Simulation summary

[r2SCAN] Sc6CSb2 [Fm-3m]: unscreened free-electron (Drude) plasma energy = 2.43 eV, lowest-energy plasmon = 15.44 eV, solar absorptivity of the opaque material = 53 %, visible light transmittance of a 10 nm film = 46 %, interband ε2 averaged over 800–2500 nm = 30
[r2SCAN] Eu3Y(PO4)4 [Cm]: average volume per atom = 12.5 Å3/atom
[r2SCAN] La3RhGa3 [C2/m]: unscreened plasma frequency = 2.23 eV, square root of the mean-square Fermi velocity = 2.60 ×10⁵ m/s, ρ·λ = 27.6 ×10⁻¹⁶ Ω m², minimum plasma frequency = 2.01 eV, highest plasma frequency ωp in any direction = 2.53 eV, resistivity scaling figure of merit ρλ for the best axis = 22.6 ×10⁻¹⁶ Ω m²
[r2SCAN] V4AlC2S [P-6m2]: calculated bandgap = 0.00 eV